We ran RPBE//rev-vdW-DF2 on *CH₃C → *CH₂C + *H on the Al/Sc-terminated Al₃Sc(111) facet (remark: not checked against measurements) and found that its reaction energy relative to isolated adsorbed species, without coadsorbate interactions is -0.05 eV.
When coherently strained Pt on Al(110) is calculated with PBEsol (remark: the same calculation in r2SCAN+rVV10 missed its lab check on wetting; the first layer mixes with or tears the substrate; includes a change of the substrate itself), the wetting energy per atom for monolayer 1 (relative to unstrained bulk metal, negative if wetting is favorable) is -2.03 eV and the γ(1 ML/substrate) − γ(bare substrate), with μ_metal = E_bulk is -2.85 J/m2.
We ran HSE06 on r²SCAN+rVV10 geometries on halite-type AlN with lutetium replacing 41.7% of the host cations (stress-free, one quasi-random Al28Lu20N48 cell) (remark: this method missed its lab check) and found that its theoretical VBM–CBM gap (counting any defect levels) is 2.38 eV.
When Pt diffusing by the vacancy mechanism in NiAl (nickel monoaluminide) [Pm3̄m] (on Al's site, paired with a vacancy of Al) is calculated with optB86b-vdW on r²SCAN geometries (remark: not checked against measurements), the binding energy of the solute–vacancy pair (positive values mean binding) is 0.34 eV.
We ran ωB97M-V//ωB97X-D3(BJ) on the gas-phase dissociation AcOEt⁻ (in loosely held pieces) → OEt + CH3CO⁻ (parent molecule: ethyl acetate) (remark: not checked against measurements; a structure keeps a stray imaginary mode; the ion is at best metastable) and found that its dissociation energy at 0 K is 3.42 eV.
When pyridine adsorbed on bare Ge(100), with buckled dimers (p(2×2)) (coverage 0.78 per nm², intact) is calculated with r²SCAN+rVV10, the Bader net charge on the adsorbed molecule or its fragments is 0.07 e and the adsorption-induced change in vacuum level, ΔE_vac is -1.17 eV.
When an O atom (bonded to 1 In, 1 Ga and 1 Zn; 3.98 Å from the defect) at an O vacancy (charge 0; the missing O was bonded to 2 In and 2 Zn; nearest metals In at 1.8 Å, In at 2.2 Å, Zn at 2.4 Å, Zn at 3.0 Å and Zn at 3.4 Å) in amorphous In-Ga-Zn oxide (In:Ga:Zn = 1:1:4) is calculated with r2SCAN (remark: such values missed their lab check; a learned potential made the glass; it may ionize in a larger cell), the ¹⁷O QCC (C_Q) is 5.03 MHz and the η (EFG) is 0.58.
We ran r²SCAN+rVV10 on a surface Ru atom (bonded to 9 Ru, and to I of the adsorbate; 1.2 Å below the adsorbate-free surface's top heavy atom) beside intact adsorbed SiH2I2 on O(2×2)/Ru(0001) surface with hcp-site O at 1/4 ML coverage (coverage 0.99 per nm²) (remark: at best metastable, as a reacted form is lower) and found that its min. Ru-Ru bond distance is 2.57 Å, its longest Ru-Ru bond distance is 2.73 Å and its Ru–I(ads) bond length is 2.68 Å.
We ran r²SCAN + defect scattering theory on the Si_Al defect in RhAl (rhodium aluminide) [Pm3̄m] (remark: not checked against measurements) and found that its dilute-limit defect resistivity per at.% is 1.48 μΩ cm per at.%.
We ran RPBE//r²SCAN+rVV10 on the reaction BH* → B* + H* (decomposition of an adsorbed fragment; the group's H moves to a surface Ge atom that is two bonds from its site) bridging the two atoms of one dimer (Ge and Ge) on (001)-(2×1) surface of Si with a Ge surface layer one atom thick, clean away from the reaction site (2.36 nm² cell) (remark: r2SCAN+rVV10 missed its lab check on barriers; other bonds change too) and found that its barrier for the reverse reaction is 1.51 eV.
When SiHI₂ adsorbed at the Ru/Si-terminated (110) face of CsCl-type RuSi is calculated with optB88-vdW//rev-vdW-DF2 (remark: the same calculation in rev-vdW-DF2 missed its lab check), the formation energy taking HI(g), SiH₄(g) and H₂(g) as reference states is -3.44 eV.
We ran PBE0-D3(BJ)//ωB97X-D3(BJ) on the gas-phase dissociative ionization e⁻ + AlMe(acac) → Al(acac) + CH3⁺ + 2 e⁻ (acac: acetylacetonato) (remark: not checked against measurements) and found that its reaction threshold energy from thermochemistry at 0 K is 11.98 eV.
When Al4 cluster on defective freestanding 1L-MoS₂, with 1 of every 16 top-face S atoms missing (unreacted with the surface) is calculated with rev-vdW-DF2 (remark: the same calculation in r2SCAN+rVV10 missed its lab check; the flat form isn't level), the energy of the heaped or upright form less the flat-lying form is -0.20 eV.
When the Hᵢ defect in zinc blende ZnSe [F4̄3m] (with the pure elements as reservoirs) is calculated with r²SCAN with HSE06 band edges (remark: not checked against measurements), the formation energy ΔEf with the Fermi level at the center of the bandgap is 1.32 eV and the defect charge state q (EF at midgap) is 1 e.
We ran PBEsol ΔSCF on r²SCAN+rVV10 geometries on an F atom (bonded to Si of the surface; accepting an H bond from O) of reacted F2 (split into F (on Si) and HF (with H from the slab, with no bond to the surface)) on 4H-SiC(0001) surface functionalized with one OH at each top-layer Si site (coverage 1.02 per nm²) (remark: not checked against measurements; an idealized termination; other products may be lower) and found that its F 1s BE shift (reference: F attached to F in F₂ vapor) is -6.04 eV.
When LiTl [Pm-3m] (r2SCAN structure) is calculated with LAK + Boltzmann transport with a constant relaxation time (remark: the same calculation in r2SCAN missed its lab check on Hall coefficients for a constant mean free path), the ordinary Hall coefficient R0 in the weak-field limit at 295 K (negative for electron-like carriers) is -0.027 ×10⁻¹⁰ m³/C.